First-principles data

| Formula | Symmetry | System | Theory | Energy difference ΔE with respect to the unstrained lattice [meV atom⁻¹] | Average in-plane stress (tensile positive) [GPa] |
|---|---|---|---|---|---|
| Mo2SSe2Te | P3m1 | +3% biaxial strain in the (0001) plane, other dimensions held | rev-vdW-DF2 | 22.89 | 5.639 |